Q: What does DFT-r2SCAN give for O vacancy with added F near the amorphous ZrO<sub>2</sub>/amorphous Al<sub>2</sub>O<sub>3</sub> interface (in the amorphous Al<sub>2</sub>O<sub>3</sub>, 0.9 Å away from interface 1) (remark: one site in one model; includes a wider rearrangement of the stack; not checked against measurements)?
A: The binding energy (positive if bound) relative to interstitial F 5.5 Å into the amorphous Al2O3 (Fermi level at the CBM of amorphous ZrO2) is 0.74 eV.